Task: estimate the r²SCAN+rVV10 result for orthorhombic LiCeUSe4 (space group Imma).
Answer: electrons per atom (filled shells, Ce 5d) 1.7, electrons per atom (filled shells, Ce 4f) 1.2, band centre from the valence band top (filled shells, Ce 4f) -0.23 eV, electrons per atom (filled shells, U 6d) 2.3, electrons per atom (filled shells, U 5f) 2.8 and band centre from the valence band top (filled shells, U 5f) -1.23 eV

Task: estimate the r²SCAN+U shifted to the HSE06 gap result for monoclinic CaVSi2O6 (space group C2/c).
Answer: refractive index at 589 nm (at 14° from a) 1.75, refractive index at 589 nm (along b) 1.77 and refractive index at 589 nm (at 29° from c) 1.79